Simulation summary

| compound | space group | system | functional | remark | result |
|---|---|---|---|---|---|
| beta-silicon nitride | - | platinum replacing silicon (PtSi), charge -1, spin 1/2, about C1 symmetry, nucleus: N with 3 Si at 1.74 to 1.78 Å, 3.04 Å from the atom with the most spin | PBEsol on HSE06 geometries | - | ¹⁴N isotropic hyperfine coupling constant 6.40 MHz; ¹⁴N anisotropic hyperfine constant b (A∥ = a + 2b) 1.80 MHz; e²Qq/h (¹⁴N) -1.85 MHz; atomic spin population (Voronoi partitioning) 0.041 electrons |
| sinoite (disilicon dinitride oxide) | - | complex of carbon replacing nitrogen and carbon replacing nitrogen (CN–CN), charge +1, spin 1/2, about C1 symmetry, nucleus: N with 3 Si at 1.70 to 1.73 Å, 2.91 Å from the atom with the most spin | r²SCAN on HSE06 geometries | this charge is never the stable one; in a test radical the isotropic part was over 25% off the all-electron value | ¹⁴N isotropic hyperfine coupling constant 1.22 MHz; ¹⁴N anisotropic hyperfine constant b (A∥ = a + 2b) 1.47 MHz |
| gallium nitride | - | nickel replacing gallium (NiGa), charge 0, spin 3/2, about C3v symmetry, nucleus: N with 1 Ni at 1.95 Å and 3 Ga at 1.95 Å, 1.95 Å from the atom with the most spin, mean of 4 alike | PBEsol on HSE06 geometries | - | ¹⁴N isotropic hyperfine coupling constant 8.64 MHz; ¹⁴N anisotropic hyperfine constant b (A∥ = a + 2b) 2.64 MHz; e²Qq/h (¹⁴N) 0.19 MHz; atomic spin population (Voronoi partitioning) 0.239 electrons |
| zinc oxide | - | complex of copper replacing zinc and nitrogen replacing oxygen (CuZn–NO), charge 0, spin 1, about C1 symmetry, nucleus: N with 1 Cu at 1.82 Å and 3 Zn at 1.96 to 2.06 Å, part of the defect, 1.82 Å from the atom with the most spin | r²SCAN on HSE06 geometries | in a test radical the isotropic part was over 25% off the all-electron value | ¹⁴N isotropic hyperfine coupling constant 25.2 MHz; ¹⁴N anisotropic hyperfine constant b (A∥ = a + 2b) 5.23 MHz |
| 4H-silicon carbide | - | complex of interstitial carbon and an interstitial nitrogen atom (C<sub>i</sub>–N<sub>i</sub>), 4H polytype, charge 0, spin 1/2, about C1 symmetry, nucleus: N with 1 C at 1.43 Å and 2 Si at 1.65 to 1.72 Å, part of the defect, 2.22 Å from the atom with the most spin | r²SCAN on HSE06 geometries | this charge is never the stable one; in a test radical the isotropic part was over 25% off the all-electron value | ¹⁴N isotropic hyperfine coupling constant 0.09 MHz; ¹⁴N anisotropic hyperfine constant b (A∥ = a + 2b) -0.30 MHz |
| aluminum nitride | - | aluminum on the nitrogen site (AlN), charge +1, spin 3/2, about C3v symmetry, nucleus: N with 4 Al at 1.85 to 1.90 Å, 3.46 Å from the atom with the most spin, mean of 3 alike | DD-PBE0 on HSE06 geometries | - | ¹⁴N isotropic hyperfine coupling constant 3.30 MHz; ¹⁴N anisotropic hyperfine constant b (A∥ = a + 2b) 0.68 MHz; e²Qq/h (¹⁴N) 0.31 MHz; atomic spin population (Voronoi partitioning) 0.040 electrons |
| hafnium silicate | I4<sub>1</sub>/amd, No. 141 | nitrogen replacing oxygen (NO), charge 0, spin 1/2, about Cs symmetry, nucleus: N with 1 Si at 1.71 Å and 2 Hf at 2.16 to 2.27 Å, part of the defect and with the most spin | HSE06 | - | ¹⁴N isotropic hyperfine coupling constant 21.5 MHz; ¹⁴N anisotropic hyperfine constant b (A∥ = a + 2b) 38.5 MHz; e²Qq/h (¹⁴N) 6.05 MHz; asymmetry of the EFG tensor 0.24; atomic spin population (Voronoi partitioning) 0.865 electrons; spin-up minus spin-down s occupation in the atom's PAW sphere 0.018 electrons |
| h-boron nitride | - | complex of a boron vacancy and an interstitial hydrogen atom (V<sub>B</sub>–H<sub>i</sub>), at the measured lattice, charge 0, spin 1, about C2v symmetry, nucleus: N with 3 B at 1.44 to 1.45 Å, 2.36 Å from the atom with the most spin, mean of 2 alike, the lower in isotropic coupling's size of 2 such | HSE06 | - | ¹⁴N isotropic hyperfine coupling constant 6.68 MHz; ¹⁴N anisotropic hyperfine constant b (A∥ = a + 2b) 1.51 MHz; e²Qq/h (¹⁴N) -0.38 MHz; asymmetry of the EFG tensor 0.89; atomic spin population (Voronoi partitioning) 0.045 electrons; spin-up minus spin-down s occupation in the atom's PAW sphere 0.005 electrons |
| sapphire (alumina) | - | nitrogen replacing oxygen (NO), charge +2, spin 1/2, about C1 symmetry, nucleus: N with 1 O at 1.44 Å and 3 Al at 1.96 to 2.11 Å, part of the defect and with the most spin | DD-PBE0 on HSE06 geometries | - | ¹⁴N isotropic hyperfine coupling constant 33.8 MHz; ¹⁴N anisotropic hyperfine constant b (A∥ = a + 2b) 40.4 MHz; e²Qq/h (¹⁴N) -7.82 MHz; atomic spin population (Voronoi partitioning) 0.751 electrons |